Relaxed structures from a DFT study of the reaction SiH2Cl2(g) + NH2* → NH(SiH2Cl)* + HCl(g) (exchange with a surface group; the two bonds swap partners) at a surface Ga atom on otherwise clean GaN(10-10)

They can include metastable forms and reference structures, such as a clean host or a free molecule. Learned potentials proposed many of the starting structures, and made any amorphous part.

A slab (Cl2Ga48H21N49Si), relaxed in r2SCAN+rVV10 with the first 48 atoms held:
121
Lattice="12.7076 0 0 0 10.3482 0 0 0 25" pbc="T T F"
H 0 4.658 6
H 3.177 4.658 6
H 6.354 4.658 6
H 9.531 4.658 6
H 0 9.832 6
H 3.177 9.832 6
H 6.354 9.832 6
H 9.531 9.832 6
H 0 2.281 6.529
H 3.177 2.281 6.529
H 6.354 2.281 6.529
H 9.531 2.281 6.529
H 0 7.455 6.529
H 3.177 7.455 6.529
H 6.354 7.455 6.529
H 9.531 7.455 6.529
Ga 0 0 7.483
Ga 3.177 0 7.483
Ga 6.354 0 7.483
Ga 9.531 0 7.483
N 0 1.949 7.483
N 3.177 1.949 7.483
N 6.354 1.949 7.483
N 9.531 1.949 7.483
Ga 0 5.174 7.483
Ga 3.177 5.174 7.483
Ga 6.354 5.174 7.483
Ga 9.531 5.174 7.483
N 0 7.123 7.483
N 3.177 7.123 7.483
N 6.354 7.123 7.483
N 9.531 7.123 7.483
Ga 1.589 2.587 8.4
Ga 4.765 2.587 8.4
Ga 7.942 2.587 8.4
Ga 11.119 2.587 8.4
N 1.589 4.536 8.4
N 4.765 4.536 8.4
N 7.942 4.536 8.4
N 11.119 4.536 8.4
Ga 1.589 7.761 8.4
Ga 4.765 7.761 8.4
Ga 7.942 7.761 8.4
Ga 11.119 7.761 8.4
N 1.589 9.71 8.4
N 4.765 9.71 8.4
N 7.942 9.71 8.4
N 11.119 9.71 8.4
N 1.593 1.927 10.219
N 4.763 1.926 10.215
N 7.936 1.931 10.226
N 11.127 1.928 10.225
Ga 1.584 5.127 10.243
Ga 4.764 5.139 10.23
Ga 7.946 5.129 10.243
N 1.589 7.094 10.221
N 4.767 7.1 10.22
N 7.941 7.095 10.223
N 11.118 7.095 10.22
Ga 1.584 10.315 10.243
Ga 4.764 10.316 10.239
Ga 7.944 10.315 10.244
Ga 11.12 10.312 10.246
Ga 11.123 5.128 10.251
Ga 0.018 2.58 11.136
Ga 3.18 2.572 11.14
Ga 6.333 2.573 11.128
Ga 9.536 2.584 11.107
Ga 3.174 7.767 11.097
Ga 6.355 7.77 11.099
Ga 9.533 7.761 11.108
Ga 12.706 7.761 11.109
N 0.003 4.518 11.166
N 3.192 4.518 11.151
N 6.341 4.519 11.163
N 9.527 4.522 11.169
N 3.179 9.698 11.153
N 6.352 9.701 11.161
N 9.528 9.696 11.163
N 12.706 9.696 11.16
N 0.017 1.908 13.016
N 3.18 1.928 12.977
N 6.339 1.926 13
N 9.535 1.905 12.999
Ga 3.123 5.123 13.011
Ga 6.393 5.137 13.021
N 3.189 7.069 12.989
N 6.348 7.081 13.001
N 9.527 7.077 13.001
N 12.703 7.065 12.993
Ga 0.014 5.115 13.096
Ga 9.537 5.129 13.096
Ga -0.001 10.31 13.088
Ga 3.16 10.33 13.061
Ga 6.358 10.325 13.072
Ga 9.533 10.307 13.088
Ga 7.942 2.719 13.618
Ga 11.132 2.715 13.646
Ga 1.586 7.878 13.626
Ga 4.758 7.93 13.608
Ga 7.944 7.907 13.635
Ga 11.124 7.893 13.639
Ga 1.605 2.679 13.8
Ga 4.742 2.551 13.899
N 1.605 4.518 13.894
N 4.766 4.492 13.859
N 7.932 4.514 13.898
N 11.121 4.509 13.892
N 1.591 9.664 13.856
N 4.758 9.716 13.892
N 7.936 9.697 13.892
N 11.118 9.684 13.889
H 4.743 4.801 14.831
H 4.522 0.944 15.709
N 4.643 1.96 15.764
Cl 1.789 1.765 16.035
H 5.561 2.088 16.19
H 3.969 4.128 16.583
Si 3.413 2.845 17.073
H 4.026 2.032 18.14
Cl 1.999 3.828 18.351

A slab (Cl2Ga48H21N49Si), relaxed in r2SCAN+rVV10 with the first 48 atoms held:
121
Lattice="12.7076 0 0 0 10.3482 0 0 0 25" pbc="T T F"
H 0 4.658 6
H 3.177 4.658 6
H 6.354 4.658 6
H 9.531 4.658 6
H 0 9.832 6
H 3.177 9.832 6
H 6.354 9.832 6
H 9.531 9.832 6
H 0 2.281 6.529
H 3.177 2.281 6.529
H 6.354 2.281 6.529
H 9.531 2.281 6.529
H 0 7.455 6.529
H 3.177 7.455 6.529
H 6.354 7.455 6.529
H 9.531 7.455 6.529
Ga 0 0 7.483
Ga 3.177 0 7.483
Ga 6.354 0 7.483
Ga 9.531 0 7.483
N 0 1.949 7.483
N 3.177 1.949 7.483
N 6.354 1.949 7.483
N 9.531 1.949 7.483
Ga 0 5.174 7.483
Ga 3.177 5.174 7.483
Ga 6.354 5.174 7.483
Ga 9.531 5.174 7.483
N 0 7.123 7.483
N 3.177 7.123 7.483
N 6.354 7.123 7.483
N 9.531 7.123 7.483
Ga 1.589 2.587 8.4
Ga 4.765 2.587 8.4
Ga 7.942 2.587 8.4
Ga 11.119 2.587 8.4
N 1.589 4.536 8.4
N 4.765 4.536 8.4
N 7.942 4.536 8.4
N 11.119 4.536 8.4
Ga 1.589 7.761 8.4
Ga 4.765 7.761 8.4
Ga 7.942 7.761 8.4
Ga 11.119 7.761 8.4
N 1.589 9.71 8.4
N 4.765 9.71 8.4
N 7.942 9.71 8.4
N 11.119 9.71 8.4
N 1.588 1.928 10.214
N 4.77 1.925 10.209
N 7.936 1.932 10.231
N 11.124 1.927 10.226
Ga 1.582 5.128 10.243
Ga 4.767 5.141 10.229
Ga 7.945 5.128 10.245
N 1.587 7.093 10.22
N 4.769 7.1 10.22
N 7.94 7.095 10.224
N 11.118 7.095 10.222
Ga 1.582 10.315 10.241
Ga 4.766 10.315 10.237
Ga 7.945 10.316 10.245
Ga 11.121 10.311 10.248
Ga 11.122 5.127 10.252
Ga 0.012 2.581 11.134
Ga 3.183 2.576 11.115
Ga 6.332 2.572 11.136
Ga 9.537 2.583 11.117
N 3.194 4.522 11.148
Ga 3.174 7.762 11.095
Ga 6.356 7.77 11.101
Ga 9.533 7.762 11.11
Ga 12.706 7.76 11.112
N 3.178 9.691 11.144
N 0.003 4.52 11.169
N 6.339 4.518 11.169
N 9.526 4.521 11.17
N 0 9.696 11.165
N 6.352 9.702 11.163
N 9.529 9.698 11.165
N 3.187 1.925 12.926
N 0.008 1.906 13.013
N 6.332 1.929 13.019
N 9.538 1.908 13.013
Ga 3.123 5.122 13.01
Ga 6.39 5.134 13.029
N 0.004 7.068 12.999
N 3.185 7.07 12.992
N 6.346 7.079 13.004
N 9.526 7.076 13.001
Ga 3.163 10.331 13.037
Ga 0.015 5.113 13.104
Ga 9.536 5.128 13.096
Ga 6.359 10.326 13.076
Ga 9.535 10.308 13.093
Ga 12.706 10.311 13.097
Ga 7.941 2.717 13.634
Ga 1.589 7.895 13.632
Ga 4.757 7.931 13.607
Ga 7.944 7.905 13.636
Ga 11.124 7.888 13.642
Ga 11.137 2.718 13.677
Ga 1.609 2.664 13.758
Ga 4.72 2.546 13.898
N 1.609 4.499 13.889
N 4.761 4.488 13.878
N 7.931 4.515 13.901
N 11.12 4.515 13.892
N 1.601 9.684 13.87
N 4.754 9.717 13.886
N 7.936 9.694 13.891
N 11.119 9.678 13.888
H 4.737 4.807 14.847
H 2.038 1.787 15.261
H 4.453 0.856 15.596
N 4.374 1.874 15.711
H 5.101 2.128 16.378
Si 2.636 2.339 16.575
H 3.131 3.717 16.759
Cl 0.584 2.805 17.106
Cl 2.989 0.965 18.078

A slab (Cl2Ga48H21N49Si), relaxed in r2SCAN+rVV10 with the first 48 atoms held:
121
Lattice="12.7076 0 0 0 10.3482 0 0 0 25" pbc="T T F"
H 0 4.658 6
H 3.177 4.658 6
H 6.354 4.658 6
H 9.531 4.658 6
H 0 9.832 6
H 3.177 9.832 6
H 6.354 9.832 6
H 9.531 9.832 6
H 0 2.281 6.529
H 3.177 2.281 6.529
H 6.354 2.281 6.529
H 9.531 2.281 6.529
H 0 7.455 6.529
H 3.177 7.455 6.529
H 6.354 7.455 6.529
H 9.531 7.455 6.529
Ga 0 0 7.483
Ga 3.177 0 7.483
Ga 6.354 0 7.483
Ga 9.531 0 7.483
N 0 1.949 7.483
N 3.177 1.949 7.483
N 6.354 1.949 7.483
N 9.531 1.949 7.483
Ga 0 5.174 7.483
Ga 3.177 5.174 7.483
Ga 6.354 5.174 7.483
Ga 9.531 5.174 7.483
N 0 7.123 7.483
N 3.177 7.123 7.483
N 6.354 7.123 7.483
N 9.531 7.123 7.483
Ga 1.589 2.587 8.4
Ga 4.765 2.587 8.4
Ga 7.942 2.587 8.4
Ga 11.119 2.587 8.4
N 1.589 4.536 8.4
N 4.765 4.536 8.4
N 7.942 4.536 8.4
N 11.119 4.536 8.4
Ga 1.589 7.761 8.4
Ga 4.765 7.761 8.4
Ga 7.942 7.761 8.4
Ga 11.119 7.761 8.4
N 1.589 9.71 8.4
N 4.765 9.71 8.4
N 7.942 9.71 8.4
N 11.119 9.71 8.4
N 1.592 1.925 10.214
N 4.759 1.93 10.217
N 7.94 1.93 10.223
N 11.132 1.929 10.225
Ga 1.582 5.125 10.245
Ga 4.76 5.137 10.231
Ga 7.949 5.13 10.243
N 1.588 7.093 10.22
N 4.768 7.099 10.219
N 7.94 7.096 10.224
N 11.117 7.094 10.22
Ga 1.579 10.315 10.243
Ga 4.759 10.321 10.236
Ga 7.947 10.314 10.242
Ga 11.125 10.315 10.249
Ga 11.127 5.125 10.252
Ga 3.16 2.573 11.15
Ga 6.338 2.575 11.109
Ga 9.544 2.583 11.103
Ga 3.173 7.762 11.096
Ga 6.353 7.768 11.095
Ga 9.535 7.762 11.106
Ga 12.705 7.76 11.11
Ga 0.03 2.578 11.158
N 0.004 4.518 11.166
N 3.193 4.52 11.155
N 6.34 4.521 11.166
N 9.526 4.522 11.17
N -0.001 9.695 11.167
N 3.179 9.693 11.15
N 6.349 9.7 11.161
N 9.528 9.698 11.167
N 0.025 1.917 13.011
N 3.166 1.934 12.972
N 6.358 1.924 12.989
N 9.536 1.907 12.997
Ga 3.097 5.107 13.02
Ga 6.395 5.146 13.02
N 3.192 7.064 12.989
N 6.342 7.089 13.005
N 9.526 7.081 13
N 12.702 7.059 12.989
Ga 3.144 10.341 13.042
Ga 0.029 5.097 13.101
Ga 9.545 5.132 13.095
Ga 0.003 10.33 13.103
Ga 6.36 10.319 13.058
Ga 9.536 10.31 13.091
Ga 7.955 2.732 13.61
Ga 11.146 2.713 13.634
Ga 1.583 7.875 13.618
Ga 4.748 7.94 13.606
Ga 7.945 7.91 13.632
Ga 11.129 7.895 13.632
Ga 4.744 2.559 13.792
N 1.602 4.504 13.91
N 4.769 4.485 13.878
N 7.932 4.525 13.9
N 11.122 4.507 13.896
N 1.596 9.66 13.864
N 4.751 9.73 13.904
N 7.931 9.701 13.901
N 11.118 9.684 13.895
Ga 1.594 2.62 14.025
H 4.767 4.803 14.847
H 4.358 0.782 15.426
H 1.717 1.959 15.446
N 4.728 1.72 15.673
H 5.7 1.541 15.924
H 3.049 3.681 16.446
Si 3.942 2.645 16.965
Cl 5.535 3.594 17.84
Cl 3.049 1.411 18.292

A slab (ClGa48H20N49Si), relaxed in r2SCAN+rVV10 with the first 48 atoms held:
119
Lattice="12.7076 0 0 0 10.3482 0 0 0 25" pbc="T T F"
H 0 4.658 6
H 3.177 4.658 6
H 6.354 4.658 6
H 9.531 4.658 6
H 0 9.832 6
H 3.177 9.832 6
H 6.354 9.832 6
H 9.531 9.832 6
H 0 2.281 6.529
H 3.177 2.281 6.529
H 6.354 2.281 6.529
H 9.531 2.281 6.529
H 0 7.455 6.529
H 3.177 7.455 6.529
H 6.354 7.455 6.529
H 9.531 7.455 6.529
Ga 0 0 7.483
Ga 3.177 0 7.483
Ga 6.354 0 7.483
Ga 9.531 0 7.483
N 0 1.949 7.483
N 3.177 1.949 7.483
N 6.354 1.949 7.483
N 9.531 1.949 7.483
Ga 0 5.174 7.483
Ga 3.177 5.174 7.483
Ga 6.354 5.174 7.483
Ga 9.531 5.174 7.483
N 0 7.123 7.483
N 3.177 7.123 7.483
N 6.354 7.123 7.483
N 9.531 7.123 7.483
Ga 1.589 2.587 8.4
Ga 4.765 2.587 8.4
Ga 7.942 2.587 8.4
Ga 11.119 2.587 8.4
N 1.589 4.536 8.4
N 4.765 4.536 8.4
N 7.942 4.536 8.4
N 11.119 4.536 8.4
Ga 1.589 7.761 8.4
Ga 4.765 7.761 8.4
Ga 7.942 7.761 8.4
Ga 11.119 7.761 8.4
N 1.589 9.71 8.4
N 4.765 9.71 8.4
N 7.942 9.71 8.4
N 11.119 9.71 8.4
N 1.592 1.928 10.218
N 4.76 1.926 10.215
N 7.935 1.931 10.224
N 11.123 1.928 10.225
Ga 1.586 5.127 10.244
Ga 4.764 5.138 10.231
Ga 7.945 5.128 10.243
Ga 11.122 5.128 10.25
N 1.59 7.094 10.221
N 4.767 7.099 10.219
N 7.942 7.094 10.222
N 11.119 7.095 10.22
Ga 1.587 10.316 10.244
Ga 4.763 10.316 10.24
Ga 7.945 10.315 10.243
Ga 11.121 10.312 10.246
Ga 0.015 2.581 11.129
Ga 3.179 2.57 11.146
Ga 6.332 2.571 11.129
Ga 9.53 2.583 11.109
Ga -0.001 7.762 11.106
Ga 3.175 7.77 11.096
Ga 6.356 7.768 11.096
Ga 9.533 7.761 11.106
N 0.003 4.52 11.167
N 3.192 4.517 11.155
N 6.34 4.518 11.162
N 9.527 4.521 11.169
N 0 9.697 11.162
N 3.179 9.7 11.159
N 6.354 9.699 11.158
N 9.53 9.697 11.164
N 0.01 1.911 13.009
N 3.174 1.935 12.985
N 6.34 1.924 12.99
N 9.528 1.907 13.003
Ga 3.126 5.121 13.015
Ga 6.393 5.131 13.022
N 3.188 7.069 12.988
N 6.351 7.075 12.996
N 9.53 7.076 12.998
N 12.706 7.071 12.991
Ga 0.014 5.12 13.094
Ga 9.535 5.128 13.095
Ga 0.003 10.313 13.09
Ga 3.167 10.339 13.075
Ga 6.364 10.326 13.069
Ga 9.534 10.309 13.089
Ga 7.931 2.716 13.635
Ga 11.126 2.719 13.638
Ga 1.59 7.888 13.619
Ga 4.763 7.926 13.597
Ga 7.944 7.904 13.629
Ga 11.124 7.897 13.633
Ga 1.596 2.686 13.783
Ga 4.761 2.542 13.927
N 1.603 4.524 13.901
N 4.765 4.492 13.869
N 7.933 4.515 13.899
N 11.122 4.512 13.896
N 1.595 9.673 13.87
N 4.767 9.708 13.885
N 7.939 9.692 13.89
N 11.121 9.687 13.893
H 4.766 4.806 14.84
H 4.871 0.92 15.69
N 4.705 1.927 15.718
Cl 1.527 1.9 16.143
Si 3.534 2.434 16.794
H 3.456 3.908 16.852
H 3.552 1.796 18.124
